Computed values

Q: What does r2SCAN+rVV10 give for a loss peak (mostly the O-H stretch of OH bonded to Si; the lower in wavenumber of 2 such) in the infrared difference spectrum (after less before, reacting groups only, field normal to the surface, 20 cm-1 line width) of the step O-H* + Si(nPr)Cl3 → O-Si(nPr)Cl2* + HCl on amorphous SiO2 with 4.1 OH per nm² (1.5 nm² cell) (remark: not checked against measurements; one small patch, and a learned potential made the glass; the product may have lower forms)?
A: The equivalent single-line IR intensity of the bleach (peak-height basis, per cell) is 5.3 km/mol.